First-principles data

When gaseous SbOF2 (name: difluorooxoantimony) is calculated with CCSD(T)//ωB97X-D3(BJ) (remark: not checked against measurements; a ground state's spin is unsure), the AIE is 11.14 eV.
When gaseous CoCl2(SMe2) (name: dichloro(dimethyl sulfide)cobalt) is calculated with B2GP-PLYP-D3(BJ)//ωB97X-D3(BJ) (remark: not checked against measurements; a ground state's spin is unsure), the AIE is 8.95 eV.
We ran ωB97M-V//ωB97X-D3(BJ) on gaseous BBr2(SMe2) (name: dibromo(dimethyl sulfide)boron) (remark: not checked against measurements) and found that its AIE is 5.58 eV.
When gaseous CH3CHNC(CH3)NCH(CH3)2 is calculated with ωB97M-V//ωB97X-D3(BJ) (remark: not checked against measurements), the AIE is 8.03 eV.
We ran ωB97M-V//ωB97X-D3(BJ) on gaseous RhOBr (name: bromooxorhodium) (remark: not checked against measurements; a ground state's spin is unsure) and found that its AIE is 9.81 eV.
When gaseous GaCl2(NHtBu) (name: (tert-butylamido)dichlorogallium) is calculated with ωB97M-V//ωB97X-D3(BJ) (remark: not checked against measurements; the ion is at best metastable), the AIE is 8.65 eV.
When gaseous Al(iBu)2 (name: diisobutylaluminium) is calculated with B2GP-PLYP-D3(BJ)//ωB97X-D3(BJ), the AIE is 5.60 eV.
We ran ωB97M-V//ωB97X-D3(BJ) on gaseous GaH2Me (name: dihydrido(methyl)gallium) (remark: not checked against measurements) and found that its AIE is 9.32 eV, its adiabatic electron affinity is 0.05 eV and its VDE of the anion is 0.70 eV.